Formula  System  Theory  Remark  ΔE of dissociation at 0 K [eV]
gas-phase dissociation Mo(NtBu)F⁻ → MoF⁻ + NtBu  -  ωB97M-V//ωB97X-D3(BJ)  not checked against measurements; a ground state's spin is unsure  5.01
RuClBr2 + Cl⁺ dissociation channel of isolated RuCl2Br2⁺  -  ωB97M-V//ωB97X-D3(BJ)  not checked against measurements  5.91
gas-phase reaction ReOCl3⁻ → ReOCl2 + Cl⁻  -  ωB97M-V//ωB97X-D3(BJ)  not checked against measurements  2.23
the gas-phase dissociation SnMe2(CF3)⁺ → SnMe2 + CF3⁺  -  ωB97M-V//ωB97X-D3(BJ)  not checked against measurements  3.55
the gas-phase dissociation SiF3(NH2)⁺ → SiF2(NH2)⁺ + F  -  ωB97M-V//ωB97X-D3(BJ)  not checked against measurements  3.80
unimolecular decomposition of isolated Si(CF3)Cl⁺ to Cl and a rearranged Si(CF3)⁺ ion  -  ωB97M-V//ωB97X-D3(BJ)  not checked against measurements  1.44
gas-phase dissociation InMe(CF3)⁻ → InMe + CF3⁻  -  ωB97M-V//ωB97X-D3(BJ)  not checked against measurements  1.51
gas-phase dissociation Mo(NtBu)2Cl⁺ → Mo(NtBu)2 + Cl⁺  -  ωB97M-V//ωB97X-D3(BJ)  not checked against measurements; a ground state's spin is unsure  10.36
gas-phase dissociation ZrCp(OH)3⁻ → Zr(OH)3⁻ + Cp  -  ωB97M-V//ωB97X-D3(BJ)  not checked against measurements; the ion is at best metastable  3.25
unimolecular decomposition of isolated BH2(AsH3)⁺ to H and a rearranged BH(AsH3)⁺ ion  -  ωB97M-V//ωB97X-D3(BJ)  not checked against measurements  3.97
the gas-phase dissociation ZrCl2Br2⁺ → ZrClBr2⁺ + Cl  -  ωB97M-V//ωB97X-D3(BJ)  not checked against measurements  2.18
GaH(NH3) + H⁺ dissociation channel of isolated GaH2(NH3)⁺  -  ωB97M-V//ωB97X-D3(BJ)  not checked against measurements  9.81
gas-phase dissociation TiCl2(NMe2)⁺ → TiCl(NMe2) + Cl⁺  -  ωB97M-V//ωB97X-D3(BJ)  not checked against measurements  10.08
the gas-phase dissociation SiHFBrI⁺ → SiHFBr⁺ + I  -  ωB97M-V//ωB97X-D3(BJ)  not checked against measurements  1.14
the gas-phase dissociation SiBr3I⁺ → SiBr3 + I⁺  -  ωB97M-V//ωB97X-D3(BJ)  not checked against measurements  3.60
gas-phase dissociation GeH(NMe2)⁺ → GeH⁺ + NMe2  -  ωB97M-V//ωB97X-D3(BJ)  not checked against measurements  2.62
gas-phase dissociation CH2FCH=CH2⁺ → CH2FCCH2⁺ + H  parent molecule: 3-fluoropropene  ωB97M-V//ωB97X-D3(BJ)  not checked against measurements  2.76
GeHBr + H⁺ dissociation channel of isolated GeH2Br⁺  -  ωB97M-V//ωB97X-D3(BJ)  not checked against measurements  7.47
the gas-phase dissociation BEt2Cl⁻ → BEtCl + C2H5⁻  -  ωB97M-V//ωB97X-D3(BJ)  not checked against measurements; the ion is at best metastable  4.22
RuF(CO)⁺ + F dissociation pathway of isolated RuF2(CO)⁺  -  ωB97M-V//ωB97X-D3(BJ)  not checked against measurements; a ground state's spin is unsure  3.56
gas-phase dissociation TeMe(SiH3)⁻ (in loosely held pieces) → TeMe⁻ + SiH3  -  ωB97M-V//ωB97X-D3(BJ)  not checked against measurements  1.18
the gas-phase dissociation C2HF5⁻ (much stretched) → C2F5 + H⁻  parent molecule: pentafluoroethane  ωB97M-V//ωB97X-D3(BJ)  not checked against measurements; the ion is at best metastable  2.78
the gas-phase dissociation NF2Cl⁺ → NF2⁺ + Cl  -  ωB97M-V//ωB97X-D3(BJ)  not checked against measurements  1.87
dissociation of HfCl2(NH2)2⁺ into HfCl2(NH2)⁺ and NH2 in the gas phase  -  ωB97M-V//ωB97X-D3(BJ)  not checked against measurements  2.49
gas-phase dissociation ZrF4(thf)⁻ → ZrF3(thf) + F⁻  thf: tetrahydrofuran  ωB97M-V//ωB97X-D3(BJ)  not checked against measurements; the ion is at best metastable; a dipole-bound anion wouldn't show in this basis  3.30
CF⁺ + C dissociation pathway of isolated C2F⁺  parent molecule: fluoroethynyl radical  ωB97M-V//ωB97X-D3(BJ)  not checked against measurements  3.33
gas-phase dissociation PH2(OEt)⁺ → PH2 + OEt⁺ (rearranged)  -  ωB97M-V//ωB97X-D3(BJ)  not checked against measurements  0.88
the gas-phase dissociation SbH2(NMe2)⁺ → SbH2⁺ + NMe2  -  ωB97M-V//ωB97X-D3(BJ)  not checked against measurements  3.05
CF3CF2CF2CF2CF2CF2⁺ + F dissociation pathway of isolated C6F14⁺  parent molecule: perfluorohexane  ωB97M-V//ωB97X-D3(BJ)  not checked against measurements  2.44
gas-phase dissociation GeEt⁺ → Ge + C2H5⁺  -  ωB97M-V//ωB97X-D3(BJ)  not checked against measurements; an atom's spin-orbit lowering may be too small  3.67
dissociation of W(CO)3(PH3)⁺ into W(CO)2(PH3)⁺ and CO in the gas phase  -  ωB97M-V//ωB97X-D3(BJ)  not checked against measurements; far from the other functionals; a ground state's spin is unsure  1.89
CF3S + H⁺ dissociation channel of isolated CF3SH⁺  parent molecule: trifluoromethanethiol  ωB97M-V//ωB97X-D3(BJ)  not checked against measurements  6.67